DFT results

| Formula | Symmetry | System | Functional | Remark | Formation energy [eV/atom] |
|---|---|---|---|---|---|
| monoclinic Ta3RhCo4Ir4 | P2/m | - | HSE06 | doubtful: it includes the strain energy of another functional's geometry | -0.37 |
| cubic LiVOsSn | F-43m | - | optB88-vdW | - | -0.20 |
| trigonal copper(II) hexafluorotitanate (CuTiF6) | P-31c | - | PBEsol | - | -2.65 |
| tetragonal RbSiTe2 | I4/mcm | - | PBEsol | - | -0.37 |
| rhombohedral SnZnGe2O6 | R3 | - | LDA | doubtful: it includes the strain energy of another functional's geometry | -1.80 |
| tetragonal AuAg4 | I4/m | - | LDA | doubtful: it includes the strain energy of another functional's geometry | 0.00 |
| Mn2Al2Si | P-3m1 | - | HSE06 | doubtful | 0.03 |
| orthorhombic AgNiAl2 | Pmma | - | PBEsol | - | -0.36 |
| trigonal SrCa2N2 | P-3m1 | - | vdW-DF3-opt2 | - | -0.88 |
| RuTeCl | P-1 | P-1 order with 54% unlike pairs | r2SCAN+rVV10 | - | -0.39 |
| orthorhombic Mg2CdHg2Te5 | C2221 | - | optB88-vdW | doubtful: it includes the strain energy of another functional's geometry | -0.48 |
| triclinic ScAu3O6 | P-1 | - | PBEsol | doubtful: two programs disagree under PBEsol | -1.05 |
| monoclinic C9H3F2NO2S | C2/c | - | r2SCAN+D4 | - | -0.33 |
| Sr3Ca3Pb10 | C2 | - | PET-OMat-S (machine-learned potential) | - | -0.42 |
| monoclinic Ca2RuPtO6 | C2/m | - | WC | doubtful: it includes the strain energy of another functional's geometry | -1.77 |
| Re3Pt12Ni | P4/mmm | - | HSE06 | doubtful | -0.06 |
| Mg3ZnGa2P2N8 | P1 | - | AM05 | doubtful: it includes the strain energy of another functional's geometry | -0.88 |
| BaRu2Sb2 | I4/mmm | - | SG4 | - | -0.43 |
| monoclinic Zn3Sn3Se2Te4 | C2/m | - | r2SCAN | doubtful: it includes the strain energy of another functional's geometry | -0.28 |
| tetragonal VCu | P4/mmm | - | HSE06 | doubtful: it includes the strain energy of another functional's geometry | 0.20 |
| orthorhombic KAg3F6 | Cmmm | - | SOGGA | - | -1.39 |
| tetragonal V2Si | I4/mmm | - | LDA | doubtful: it includes the strain energy of another functional's geometry | -0.46 |
| trigonal Ce2ZrO6 | P-3m1 | - | MACE-MPA-0 (machine-learned potential) | - | -3.56 |
| monoclinic C16H10ZnN4S4 | C2 | - | rVV10 | - | -0.05 |